compound, system, theory, remark, result
amorphous In-Ga-Zn oxide (In:Ga:Zn = 4:2:3), "O atom (bonded to 3 In at 2.12 to 2.21 Å), defect-free, quenched sample 5", LAK on r²SCAN geometries, such values missed their lab check; a learned potential made the glass, C_Q (e²qQ/h) of ¹⁷O 3.59 MHz
low-density amorphous InGaZnO₄ (5.53 g/cm³), "O atom (bonded to 2 In, 1 Ga and 1 Zn; 3.22 Å from the defect) at an O vacancy (charge 0; the missing O was bonded to 1 In, 1 Ga and 1 Zn; nearest metals Zn at 2.2 Å, In at 2.2 Å, Ga at 2.6 Å, Zn at 3.2 Å and Zn at 3.3 Å)", HSE06 on r²SCAN geometries, such values missed their lab check; a learned potential made the glass; it may ionize in a larger cell, C_Q (e²qQ/h) of ¹⁷O -3.03 MHz
amorphous In-Ga-Zn oxide (In:Ga:Zn = 3:1:1), "O atom (bonded to 3 In and 1 Zn; to 3 In without the defect; 2.22 Å from the defect) at an O vacancy holding one H (charge +1; as H on metal; the missing O was bonded to 1 In and 3 Zn; nearest metals Zn at 2.0 Å, Zn at 2.1 Å, Zn at 2.4 Å, In at 2.5 Å and In at 3.0 Å)", HSE06 on r²SCAN geometries, such values missed their lab check; a learned potential made the glass, C_Q (e²qQ/h) of ¹⁷O 2.68 MHz
amorphous In-Ga-Zn-O (In:Ga:Zn = 1:3:6), "O atom (bonded to 1 Ga and 3 Zn; 2.65 Å from the defect) at interstitial H (charge -1; as H on metal; nearest metals Zn at 1.7 Å, Zn at 1.7 Å, Ga at 2.6 Å, Zn at 2.7 Å and Ga at 3.0 Å)", LAK on r²SCAN geometries, such values missed their lab check; a learned potential made the glass; usually not the lowest form at this charge, C_Q (e²qQ/h) of ¹⁷O -3.08 MHz
amorphous In-Ga-Zn-O (In:Ga:Zn = 10:1:1), "O atom (bonded to 3 In and 1 Zn; 3.89 Å from the defect) at an O vacancy holding two H (charge +2; as one H on metal and a hydroxyl; the missing O was bonded to 3 In and 1 Zn; nearest metals In at 1.9 Å, In at 2.3 Å, Zn at 2.6 Å, In at 2.8 Å and In at 3.4 Å)", HSE06 on r²SCAN geometries, such values missed their lab check; a learned potential made the glass, C_Q (e²qQ/h) of ¹⁷O -1.32 MHz
amorphous In-Ga-Zn-O (In:Ga:Zn = 3:1:2), "O atom (bonded to 2 In, 1 Ga and 1 Zn; 2.48 Å from the defect) at interstitial H (charge +1; as a hydroxyl; nearest metals Zn at 2.2 Å, Ga at 2.5 Å, In at 2.6 Å, In at 2.9 Å and In at 2.9 Å)", LAK on r²SCAN geometries, such values missed their lab check; a learned potential made the glass, C_Q (e²qQ/h) of ¹⁷O 2.94 MHz
amorphous In-Ga-Zn oxide (In:Ga:Zn = 2:1:1), "O atom (bonded to 3 In and 1 Ga; 3.07 Å from the defect) at interstitial H (charge +1; as a hydroxyl; nearest metals Zn at 2.4 Å, Ga at 2.5 Å, In at 2.7 Å, Zn at 2.8 Å and Ga at 3.1 Å)", LAK on r²SCAN geometries, such values missed their lab check; a learned potential made the glass, C_Q (e²qQ/h) of ¹⁷O 3.14 MHz
amorphous In-Ga-Zn-O (In:Ga:Zn = 4:1:1), "O atom (bonded to 2 In and 1 Ga at 1.88 to 2.13 Å), defect-free quenched configuration #1", r²SCAN with semicore states, such values missed their lab check; a learned potential made the glass, C_Q (e²qQ/h) of ¹⁷O 4.54 MHz
a-In-Ga-O (cation ratio In:Ga = 1:1), "O atom (bonded to 1 In and 2 Ga; 2.90 Å from the defect) at an O vacancy (charge 0; the missing O was bonded to 2 In and 1 Ga; nearest metals Ga at 1.7 Å, In at 1.9 Å, In at 2.0 Å, Ga at 3.7 Å and In at 3.7 Å)", HSE06 on r²SCAN geometries, such values missed their lab check; a learned potential made the glass; the structure isn't a minimum in HSE06, C_Q (e²qQ/h) of ¹⁷O 5.91 MHz
amorphous In-Ga-Zn oxide (In:Ga:Zn = 2:1:2), "O atom (bonded to 1 In, 1 Ga and 1 Zn; 3.20 Å from the defect) at an O vacancy (charge 0; the missing O was bonded to 2 In, 1 Ga and 1 Zn; nearest metals Zn at 1.5 Å, In at 1.9 Å, Ga at 2.5 Å, In at 2.6 Å and Zn at 3.1 Å)", LAK on r²SCAN geometries, "such values missed their lab check; a learned potential made the glass; the sign means little, as η is near 1", C_Q (e²qQ/h) of ¹⁷O -3.71 MHz
amorphous In-Ga-Zn-O (In:Ga:Zn = 1:1:2), "O atom (bonded to 1 In and 3 Zn; 2.63 Å from the defect) at an O vacancy holding one H (charge +1; as H on metal; the missing O was bonded to 1 In and 2 Zn; nearest metals Zn at 1.8 Å, In at 2.0 Å, Zn at 2.8 Å, Zn at 2.9 Å and Zn at 3.0 Å)", r2SCAN, "such values missed their lab check; a learned potential made the glass; the sign means little, as η is near 1", C_Q (e²qQ/h) of ¹⁷O 1.73 MHz; EFG asymmetry parameter η 0.92
amorphous In-Ga-Zn-O (In:Ga:Zn = 2:3:1), "O atom (bonded to 2 In, 1 Ga and 1 Zn; 3.63 Å from the defect) at interstitial H (charge -1; as a hydroxyl; nearest metals Ga at 2.5 Å, Ga at 2.6 Å, Ga at 2.6 Å, In at 2.9 Å and In at 2.9 Å)", HSE06 on r²SCAN geometries, "such values missed their lab check; a learned potential made the glass; it may ionize in a larger cell; metals trap two of the electrons, and in HSE06 such forms are almost never as stable as charge +1", C_Q (e²qQ/h) of ¹⁷O -3.97 MHz
amorphous form of In₂O₃, "O atom (bonded to 3 In; 2.59 Å from the defect) at an O vacancy holding one H (charge +1; as H on metal; the missing O was bonded to 4 In; nearest metals In at 2.0 Å, In at 2.1 Å, In at 2.4 Å, In at 2.4 Å and In at 3.7 Å)", r2SCAN, such values missed their lab check; a learned potential made the glass, C_Q (e²qQ/h) of ¹⁷O 5.72 MHz; EFG asymmetry parameter η 0.38
amorphous In-Ga-Zn-O (In:Ga:Zn = 2:2:1), "O atom (bonded to 1 In, 2 Ga and 1 Zn; to 2 In and 2 Ga without the defect; 3.26 Å from the defect) at interstitial H (charge -1; as a hydroxyl; nearest metals Zn at 2.5 Å, In at 2.6 Å, In at 2.6 Å, Zn at 2.9 Å and Ga at 3.0 Å)", r2SCAN, "such values missed their lab check; a learned potential made the glass; metals trap two of the electrons, and in HSE06 such forms are almost never as stable as charge +1; includes a lasting rearrangement of the glass", C_Q (e²qQ/h) of ¹⁷O -2.99 MHz; EFG asymmetry parameter η 0.75
amorphous In-Ga-Zn-O (In:Ga:Zn = 1:2:1), "O atom (bonded to 3 Ga and 1 Zn; 3.22 Å from the defect) at interstitial H (charge -1; as a hydroxyl; nearest metals Ga at 2.5 Å, Ga at 2.6 Å, Ga at 2.6 Å, Ga at 2.6 Å and In at 2.6 Å)", LAK on r²SCAN geometries, "such values missed their lab check; a learned potential made the glass; metals trap two of the electrons, and in HSE06 such forms are almost never as stable as charge +1", C_Q (e²qQ/h) of ¹⁷O 2.53 MHz
amorphous form of Ga₂O₃, "O atom (bonded to 3 Ga; 1.67 Å from the defect) at an O vacancy (charge +2; the missing O was bonded to 3 Ga; nearest metals Ga at 1.7 Å, Ga at 2.0 Å, Ga at 2.0 Å, Ga at 3.0 Å and Ga at 3.5 Å)", HSE06 on r²SCAN geometries, such values missed their lab check; a learned potential made the glass; includes a lasting rearrangement of the glass, C_Q (e²qQ/h) of ¹⁷O 5.53 MHz
amorphous In-Ga-Zn-O (In:Ga:Zn = 1:1:4), "O atom (bonded to 1 In and 3 Zn; 3.49 Å from the defect) at interstitial H (charge -1; as a hydroxyl; nearest metals In at 2.4 Å, Zn at 2.5 Å, In at 2.6 Å, Zn at 2.6 Å and Ga at 3.5 Å)", HSE06 on r²SCAN geometries, "such values missed their lab check; a learned potential made the glass; it may ionize in a larger cell; metals trap two of the electrons, and in HSE06 such forms are almost never as stable as charge +1", C_Q (e²qQ/h) of ¹⁷O 3.02 MHz
a-In-Ga-O (cation ratio In:Ga = 3:1), "O atom (bonded to 3 In and 1 Ga; 2.78 Å from the defect) at an O vacancy holding one H (charge +1; as H on metal; the missing O was bonded to 3 In and 1 Ga; nearest metals Ga at 1.7 Å, In at 2.2 Å, In at 2.5 Å, Ga at 3.3 Å and In at 3.4 Å)", HSE06 on r²SCAN geometries, such values missed their lab check; a learned potential made the glass, C_Q (e²qQ/h) of ¹⁷O 3.78 MHz
amorphous In-Ga-Zn oxide (In:Ga:Zn = 3:2:1), "O atom (bonded to 2 In, 1 Ga and 1 Zn; 2.40 Å from the defect) at an O vacancy holding one H (charge +1; as H on metal; the missing O was bonded to 2 In and 2 Ga; nearest metals In at 2.0 Å, Ga at 2.3 Å, In at 2.3 Å, Ga at 2.4 Å and In at 2.9 Å)", HSE06 on r²SCAN geometries, such values missed their lab check; a learned potential made the glass, C_Q (e²qQ/h) of ¹⁷O 2.90 MHz
a-Ga-Zn-O (cation ratio Ga:Zn = 2:1), "O atom (bonded to 2 Ga and 1 Zn at 1.83 to 1.99 Å) (the higher in coupling of 2 such), defect-free quenched configuration #1", r2SCAN, "such values missed their lab check; a learned potential made the glass; the sign means little, as η is near 1", C_Q (e²qQ/h) of ¹⁷O 4.52 MHz; EFG asymmetry parameter η 0.98
amorphous In-Ga-Zn-O (In:Ga:Zn = 5:1:6), "O atom (bonded to 2 In and 1 Ga at 1.84 to 2.36 Å), defect-free quenched configuration #3", HSE06 on r²SCAN geometries, such values missed their lab check; a learned potential made the glass, C_Q (e²qQ/h) of ¹⁷O 4.93 MHz
amorphous In-Zn oxide (In:Zn = 1:1), "O atom (bonded to 3 In and 1 Zn; 3.48 Å from the defect) at interstitial H (charge +1; as a hydroxyl; nearest metals Zn at 2.4 Å, Zn at 2.6 Å, In at 2.6 Å, In at 2.8 Å and In at 3.0 Å)", LAK on r²SCAN geometries, such values missed their lab check; a learned potential made the glass, C_Q (e²qQ/h) of ¹⁷O 2.21 MHz
a-In-Zn-O (cation ratio In:Zn = 5:1), "O atom (bonded to 3 In; 3.28 Å from the defect) at interstitial H (charge +1; as a hydroxyl; nearest metals In at 2.6 Å, In at 2.7 Å, In at 2.7 Å, In at 2.8 Å and In at 3.0 Å)", HSE06 on r²SCAN geometries, such values missed their lab check; a learned potential made the glass, C_Q (e²qQ/h) of ¹⁷O 5.94 MHz
amorphous In-Ga-Zn oxide (In:Ga:Zn = 1:3:2), "O atom (bonded to 1 Ga and 3 Zn; to 1 Ga and 2 Zn without the defect; 3.43 Å from the defect) at an O vacancy (charge +2; the missing O was bonded to 1 In, 1 Ga and 1 Zn; nearest metals Zn at 2.4 Å, In at 2.5 Å, Ga at 2.8 Å, Zn at 3.1 Å and Zn at 3.3 Å)", r2SCAN, such values missed their lab check; a learned potential made the glass, C_Q (e²qQ/h) of ¹⁷O -2.66 MHz; EFG asymmetry parameter η 0.49